Within GGA-PBEsol, the (010) surface of RbKSe5 (space group Cm) (21.0 Å film) is found to have a surface energy of 0.26 J/m². The (100) surface of Mg4Bi2N (space group I4/mmm) (4.3 Å film) was studied in r²SCAN, where its surface energy equals 0.61 J/m². Within WC, the (10-10) surface plane of HfRu3Zr2 (space group P-3m1, no. 164) (thickness t = 3.9 Å) (remark: doubtful: it includes the strain energy of another functional's geometry) is found to have a surface energy of 2.74 J/m². Within WC, the (110) surface plane of Al2InIr3 (space group P4/mmm, no. 123) (thickness t = 6.3 Å) (remark: doubtful: it includes the strain energy of another functional's geometry) is found to have a surface energy of 2.06 J/m². Within r²SCAN, the (110) surface of Cd2OS (space group Cmc21) (3.5 Å film) is found to have a surface energy of 0.42 J/m². Within SevenNet-0 (machine-learned potential), the (001) surface plane of IrV11 (space group Immm, no. 71) (thickness t = 18.7 Å) is found to have a surface energy of 2.55 J/m². Within r2SCAN+SOC, the (10-10) surface plane of Al3Ge2Mg3Pt (space group P-62m, no. 189) (thickness t = 11.7 Å) is found to have a surface energy of 0.94 J/m². The (11-20) surface of SrIn2SnO6 (space group R-3) (8.3 Å film) was studied in MACE-MPA-0 (machine-learned potential), where its surface energy equals 0.99 J/m². The (100) surface plane of Ge2IrLaMg (space group I-4m2, no. 119) (thickness t = 12.5 Å) was studied in r²SCAN, where its surface energy equals 1.31 J/m². Within GGA-PBEsol, the (10-10) surface plane of Ba2Ca7 (space group P-31m, no. 162) (thickness t = 11.9 Å) is found to have a surface energy of 0.51 J/m². Within r2SCAN+SOC, the (10-11) surface plane of RhRu (space group P-3m1, no. 164) (thickness t = 9.0 Å) (remark: doubtful: it includes the strain energy of another functional's geometry) is found to have a surface energy of 3.13 J/m². Within PET-OMAD-S (machine-learned potential), the (100) surface plane of Ag5Pt7 (space group P2/m, no. 10) (thickness t = 11.9 Å) is found to have a surface energy of 1.79 J/m².